When interstitial hydrogen near the interface between amorphous Al2O3 and monolayer WSe2 (monolayer WSe2, 0.4 Å from interface 2, O CN = 1 at q = +1, Al CN = 2 at q = -1) is calculated with HSE06+D3(BJ) (remark: one site in one model; one charge is only metastable; its depth differs with its charge; this method missed its lab check), the ε(+1/0) − E_VBM (monolayer WSe2) is 2.54 eV, the depth of the (+1/0) trap level below the conduction band edge of monolayer WSe2 is -0.79 eV, the Fermi level above the amorphous Al2O3 VBM at which charge states +1 and 0 have equal formation energy is 4.74 eV and the E_C − E_t (+1/0, a-Al2O3) is 0.70 eV.
We ran TASK on W on Hf's site near the interface of amorphous HfO2 on monolayer WSe2 (2.7 Å into the amorphous HfO2 from interface 1, at a site bonded to 7 O) (remark: one site in one model; one charge is only metastable; includes a wider rearrangement of the stack; not converged with the cell's size; the same calculation in HSE06 missed its lab check) and found that its ε(0/-1) − E_VBM (monolayer WSe2) is 2.07 eV and its ε(-1/-2) − E_VBM (monolayer WSe2) is 1.89 eV.